Simulation summary

Compound  Symmetry  Case  Functional  Atomic volume [Å^3/atom]
tetragonal Pd$_5$Zr$_3$  P4/mmm, tetragonal  uniaxial strain ε = +1.5% along [110]  DFT-PBEsol  17.3
cubic AlPd$_3$  Pm$\bar{3}$m, cubic  -  MACE-MPA-0 (machine-learned potential)  15.0